First-principles data

r2SCAN with half a core hole predicts that an O atom (of a hydroxyl; neighbours In at 2.09 Å (which has 5 O), In at 2.14 Å (6 O), In at 2.52 Å (7 O); H at 0.996 Å; 1.0 Å from the defect) at interstitial H (charge +1; as a hydroxyl; nearest metals Zn at 2.5 Å, In at 2.6 Å, In at 2.6 Å, In at 2.7 Å and Ga at 2.9 Å) in low-density amorphous InGaZnO4 (5.53 g/cm³) (1 eV broadening, energy scale calibrated to ZnO's measured peak) (remark: not checked against measurements; a learned potential made the glass) has a peak cross-section of the O K-edge absorption (1st of 2 peaks) of 0.69 Mb and a peak cross-section of the O K-edge absorption (2nd of 2 peaks) of 1.53 Mb.